compound	symmetry	case	functional	calculated widest gap near the Fermi level [eV]	calculated gap between filled and empty levels [eV]
GaY<sub>3</sub>N<sub>4</sub>	P3m1	neutral nitrogen monovacancy (site 3 of 4), cell size N<sub>atoms</sub> = 32	PBE	0.394	0.000
InGa<sub>3</sub>Al<sub>2</sub>N<sub>6</sub>	P3m1	-	HSEsol	1.976	1.976